Calculated properties

At the HSE06 ΔSCF level, the mean line of the regular As atoms inside the In0.5Al0.5As in a stack of fully strained In$_{0.5}$Al$_{0.5}$As on (001) In$_{0.5}$Ga$_{0.5}$As (remark: one small model of the interface; the alloy is an ordered stand-in; includes this model's interface dipole) shows an As 3d core-electron binding energy shift (ΔCEBE) from gas-phase AsH$_3$ (vacuum-level reference) to the solid (In$_{0.5}$Ga$_{0.5}$As VBM reference) of -8.53 eV.
According to transition-state theory on optB88-vdW//r2SCAN+rVV10, the reaction [C4H10O3P]H* + Mo(NtBu)2(NMe2)2 → [C4H10O3P]Mo(NtBu)2(NMe2)* + HNMe2 (Mo(NtBu)2(NMe2)2 = bis(tert-butylimido)bis(dimethylamido)molybdenum) at a full inhibitor layer of butylphosphonic acid (bound by BuPO3H2 → PC4H10O3* + ½ H2; 5.4 per nm²) on bare W(110) slab (at a gas pressure of 10 Pa, in a 1.48 nm² simulation cell) (remark: not checked against measurements; from a constrained structure, not a true saddle; the final products' energy is unknown; with estimated vibrations) has a lg(r$_{net}$ / s⁻¹) per site, competing pathways excluded, T = 150 °C of -61.8, a lg(r$_{net}$ / s⁻¹) per site, competing pathways excluded, T = 250 °C of -51.2 and a lg(r$_{net}$ / s⁻¹) per site, competing pathways excluded, T = 350 °C of -44.1.
According to RPBE, Ag self-diffusion along the Σ17 (410)[001] symmetric tilt grain boundary in fcc Ag (remark: the same calculation in r2SCAN missed its lab check) has an E$_m$^vac along [001] for Ag of 0.19 eV, an E$_m$^vac along [1$\bar{4}$0] for Ag of 0.35 eV and an Ag self-interstitial migration energy along [001] of 0.05 eV.
According to B3LYP-D4/C-PCM with no outer waters, [PtCl4(OH)2]²⁻ in aqueous solution (geometry: octahedral, multiplicity: 1) has an O–H bond length for the most positively charged H of 0.970 angstrom, a vibrational zero-point energy of 81.1 kJ mol⁻¹ and a CN_Pt of 6.
According to rev-vdW-DF2//r2SCAN+rVV10, atomic hydrogen adsorbate on unpassivated GaAs(110) (surface concentration 0.74E14 cm-2) (remark: the same calculation in r2SCAN+rVV10 missed its lab check) has an E$_{ads}$ (negative for stable adsorption) of -1.73 eV and an adsorption energy per half H$_2$ molecule consumed, free H$_2$ as reference of 0.70 eV.
According to RPBE//rev-vdW-DF2, the elementary step TiCl$_4$* + * → TiCl$_3$* + Cl* on C54-TiSi$_2$(111) with Si termination (remark: this method puts whole depositions too far uphill) has an energy change of the surface reaction, each species adsorbed on its own of -0.40 eV.
According to HSE06 ΔSCF on r2SCAN+rVV10 geometries, an Al atom (in C3H8AlO2; bonded to 2 O, and to 2 O of the surface) of the adsorbed product of the step O-AlMe(OiPr)* + H2O → O-Al(OH)(OiPr)* + CH4 (earlier: AlMe2(OiPr) monomer binds at O-H and loses Me as CH4) on α-cristobalite SiO2(101) with 4.9 single silanols per nm² (coverage 0.61 per nm²) (remark: its lab check passed, but had no case like this; its calibration, in a metal, may not carry over; the product may have lower forms) has an Al 2p3/2 BE (vs. E$_{vac}$ of the adsorbate-free surface, one-point calibration to experiment) of 79.90 eV.
According to r2SCAN-D4//ωB97X-D3(BJ), gaseous GaF3(CO) (name: carbonyltrifluorogallium) (remark: not checked against measurements; DFT may falsely share the charge between the ion's pieces) has an IE_ad (cation made up of loosely associated fragments) of 12.04 eV.
According to RPBE on rescaled r2SCAN geometries, a freestanding 2.34-nm-thick (110)-oriented thin film of Ta (Im$\bar{3}$m) (number of atomic layers: 10, T: 300 K, transport axis: [1$\bar{1}$$\bar{1}$]) (remark: not checked against measurements) has a G$_{ball}$/W (ΔE$_F$ = -0.2 eV) of 45.4 G₀/nm, a G$_{ball}$/W (ΔE$_F$ = -0.1 eV) of 43.8 G₀/nm, a G$_{ball}$/W (ΔE$_F$ = +0.1 eV) of 39.2 G₀/nm and a G$_{ball}$/W (ΔE$_F$ = +0.2 eV) of 36.8 G₀/nm.
At the RPBE//rev-vdW-DF2 level, Al(CH$_3$)Cl$_2$(a) → Al(CH$_3$)Cl(a) + Cl(a) on the Al-terminated (001) face of θ-CuAl$_2$ shows an E$_{TS}$ − E$_{IS}$, with the adsorbed reactant as initial state of 0.27 eV and a saddle-point energy with respect to the gaseous reactant of -0.66 eV.
According to DD-r2SCAN, an Al atom occupying a La lattice site (Al$_\text{La}$) in A-type La$_2$O$_3$ (total spin moment of 1 μB in the +1 charge state and 0 μB in the 0 charge state) (remark: the host itself traps this carrier about as well) has an ε(0/1+) − E$_v$ of 1.25 eV and an E$_c$ − ε(0/1+) of 4.78 eV.
At the rev-vdW-DF2 level, cyclo-CH$_2$CH$_2$CH$_2$CH$_2$CH$_2$_ads at the Hf/N-terminated HfN(100) surface (remark: the program warned about an electronic state) shows a maximum C-C bond length within the adsorbate of 1.55 angstrom.
According to ωB97M-V//ωB97X-D3(BJ), the gas-phase dissociation AlCl2(NMe2)⁺ → AlCl2 + NMe2⁺ (remark: not checked against measurements; a ground state's spin is unsure; the ion is taken intact, though it has a lower isomer) has a ΔE$_{diss}$(0 K) of 4.45 eV.
At the r2SCAN + one-dimensional multiphonon theory with HSE06 coupling level, a Sb atom occupying a N lattice site (Sb$_\text{N}$) in β-Si$_3$N$_4$ (P6$_3$/m) (3-fold Si-coordinated N site, mean distance 1.74 Å, total magnetic moment 0 μB for q = -2 and 1 μB for q = -3) (remark: it has rearranged away from the named sites; one charge is never the lowest (negative U); the repulsion is overstated; depends on where the coupling is taken; such values missed their lab check badly, and real capture can be far faster) shows an electron-capture cross section of the -2 charge state at room temperature, direct multiphonon process of 2.9e-20 cm².
According to BEEF-vdW on rev-vdW-DF2 geometries, an ordered monolayer of the thiol C18H38S (R-SH → RS* + H*, R = octadecyl, H* on a surface anion) on bare rutile SnO2(110) (3.11 molecules/nm², 2 per cell) (remark: this kind of calculation missed its lab check; sensitive to the slab's thickness; such changes were mostly too negative) has a work function shift relative to the uncoated surface, from the vacuum potential step in the absence of band bending of -1.30 eV.
According to PBE0-D3(BJ), the gas-phase reaction SiBr → Si + Br has a bond dissociation energy at 298 K (as an enthalpy) of 367.7 kJ mol⁻¹ and a ΔS(298 K, 1 bar) for the reaction of 95 J/(mol K).
According to r2SCAN, Ga-doped 4H-SiC (P6₃mc, 1.0×10²¹ cm⁻³, 2.08% of Si sites substituted) (periodic array of neutral dopants, site beside 4 C (hexagonal), at the undoped r2SCAN lattice, site symmetry 3m) (remark: the same calculation in HSE06 missed its lab check; another form is close in energy, and other methods may prefer it) has a relative SOC shift of the hole optical mass in the pristine crystal under equivalent rigid-band hole doping of 0.0 %.
At the r2SCAN+rVV10 level, the antipolar Pbca phase of ZrO$_2$ with 12.5% of the cations replaced by Gd, another 6.25% by Ti and 3.12% of the O atoms removed for charge compensation (0 GPa, Zr$_{26}$Gd$_4$Ti$_2$O$_{62}$ quasirandom supercell, single configuration) (remark: not checked against measurements) shows a shortest axis of the pseudocubic unit cell of 5.077 angstrom, a second-longest pseudocubic lattice parameter of 5.136 angstrom and a pseudocubic long-axis length of 5.272 angstrom.
According to r2SCAN+rVV10, polar orthorhombic (Pca21) HfO2 with N on 3.12% of the anion sites and compensating vacancies on 1.56% of the O sites (stress-free, Hf32O61N2 cell) (remark: not checked against measurements) has an orientationally averaged ε$_∞$ of 4.80.
At the transition-state theory on PBE0-D3(BJ) on r2SCAN+rVV10 geometries level, one H2 molecule in amorphous GeS2 (remark: not checked against measurements; a learned potential made the glass; uncertain by an order of magnitude or more; a real film may be far more permeable; in some cells the top is approximate, as no saddle converged, or one of the path's saddles is unconfirmed, so the barrier may be too low) shows a base-10 logarithm of the dilute-gas permeability P in mol/(m s Pa) at 25 °C, median across 5 cells of -16.3, a base-10 logarithm of the dilute-gas permeability P in mol/(m s Pa) at 200 °C, median across 5 cells of -14.9 and a base-10 logarithm of the dilute-gas permeability P in mol/(m s Pa) at 400 °C, median across 5 cells of -14.1.
At the r2SCAN level, the H-Mg pair (H$_\text{i}$–Mg$_\text{B}$) in h-BN (P6$_3$/mmc) (at the measured lattice, charge 0, Cs symmetry, atom: the defect's H, with 1 N and 1 Mg as neighbours) shows a ∠N–H–Mg of 80 degrees, a H···A distance (A = nearest acceptor faced by N–H, here N) of 2.18 angstrom, a D···A distance (N–H···N, nearest acceptor faced by the bond) of 2.76 angstrom and a donor–hydrogen–acceptor angle for N–H and the nearest acceptor it faces (N) of 114 degrees.
According to scalar-relativistic PBE0, a pair of neutral Ga and Y atoms in vacuum (lowest-energy electronic solution found, vs. two non-interacting atoms) (remark: not checked against measurements) has an interaction energy at a separation of 0.3 Å of 7794.9 eV, an interaction energy at a separation of 0.35 Å of 5241.6 eV, an interaction energy at a separation of 0.4 Å of 3653.8 eV, an interaction energy at a separation of 0.45 Å of 2600.5 eV, an interaction energy at a separation of 0.5 Å of 1909.4 eV and an interaction energy at a separation of 0.6 Å of 1063.3 eV.
At the r2SCAN-D4//ωB97X-D3(BJ) level, the reaction InH$_3$(g) → InH$_2$(g) + H(g) (remark: not checked against measurements) shows a bond cleavage energy at 0 K of 2.92 eV.
At the r2SCAN+rVV10 level, Ru(0001) with adsorbed SiCl$_2$ and no other surface species or termination layer (non-dissociative adsorption, θ = 0.99 nm⁻²) (remark: at best metastable, as a reacted form is lower in r2SCAN+rVV10) shows a surface distortion energy of 0.12 eV, a ΔE$_{def}$ of the adsorbate of 0.11 eV, an interaction term of the adsorption energy, with adsorbate and surface in their deformed geometries of -4.10 eV, a nonlocal vdW term of the adsorption energy of -0.42 eV, a ΔZPE of adsorption of 0.04 eV and a largest harmonic wavenumber of the adsorbed species of 573 cm^-1.
According to DD-RSH-CAM, an Au interstitial defect (Au$_\text{i}$) in cubic Y$_2$O$_3$ (Ia$\bar{3}$) (remark: a lower state may be missing; the carriers may be the host's own; a charge may not be stable; a further charge may be stable; this method missed its lab check) has a most positive stable charge of 5 e.
According to transition-state theory on r2SCAN+rVV10, the reaction SiH4(g) + Cl* → SiH3* + HCl(g) (exchange with a surface group; the two bonds swap partners) at a surface Ge atom on Cl/Ge(001)-(2×1) (surface supercell of 2.56 nm²) (remark: not checked against measurements) has a log₁₀ of the rate of crossing the barrier from the gas, per free site, in s⁻¹, at p = 1 Torr and T = 300 °C of -9.0, a log₁₀ of the rate of crossing the barrier from the gas, per free site, in s⁻¹, at p = 1 Torr and T = 400 °C of -7.2 and a log₁₀ of the rate of crossing the barrier from the gas, per free site, in s⁻¹, at p = 1 Torr and T = 500 °C of -5.8.
According to r2SCAN + SOC, Zr9Ni11 (I4/m) (r2SCAN structure) has a resistivity–mean free path product for transport along a, constant-λ approximation of 25.6 ×10⁻¹⁶ Ω m², a resistivity–mean free path product for transport along c, constant-λ approximation of 26.5 ×10⁻¹⁶ Ω m² and a ratio λ/⟨σ⟩ of mean free path to direction-averaged conductivity (constant λ) of 25.9 ×10⁻¹⁶ Ω m².
According to ωB97M-V//ωB97X-D3(BJ), the O⁻ + FeF dissociation channel of isolated FeOF⁻ (remark: not checked against measurements; unsure, as CCSD(T) disagrees; a ground state's spin is unsure) has a ΔE$_{diss}$(0 K) of 5.31 eV.
At the scalar-relativistic r2SCAN level, a pair of neutral Ne and Ru atoms in vacuum (μ < 0 if Ru is δ−, lowest-energy electronic solution found) shows a dipole moment at R = 3 Å of -0.44 D.
According to B3LYP-D4/C-PCM with no outer waters, [RuO$_3$(OH)(H$_2$O)]- (solvent: water) (trigonal bipyramidal, triplet) has a bond length R(Ru–O$_{oxo}$) of 1.746 angstrom, a Ru–OH distance of 1.966 angstrom and a d(Ru–OH2) of 2.252 angstrom.
According to r2SCAN+rVV10, polar o-HfO$_2$ co-doped on the cation sublattice with Al (6.25%) and Ta (6.25%) (0 GPa, Hf$_{28}$Al$_2$Ta$_2$O$_{64}$ quasirandom supercell, single configuration) has a ⟨ε^S⟩, static relative permittivity of 21.8, an ε$_{aa}$(0) at fixed strain, a being the long axis of 18.7, a static relative permittivity ε$_r$ along the b axis at constant strain of 23.7 and a static dielectric constant along the polar c axis at fixed strain of 23.1.
According to r2SCAN on HSE06 geometries, an Ir atom occupying a Ga lattice site (Ir$_\text{Ga}$) in ZnGaInO$_4$ (P2/m) (Ga and Zn ordered in rows, charge +3, spin 1/2, about Cs symmetry, nucleus: Ga with 4 O at 1.85 to 1.94 Å, 3.24 Å from the atom with the most spin) (remark: the isotropic part lacks core polarization; in a test radical the isotropic part was over 25% off the all-electron value) has a ⁶⁹Ga isotropic hyperfine coupling of -5.29 MHz and a b(⁶⁹Ga) (axial hf term, A∥ = a + 2b) of 0.24 MHz.